First-principles data

When Hg2SiSe3S (#1) is calculated with PBEsol+D3(BJ) (remark: doubtful: it includes the strain energy of another functional's geometry), the Hg2SiS4–Hg2SiSe4 mixing energy (I-4 endmembers as reference) is 2.138 meV atom⁻¹.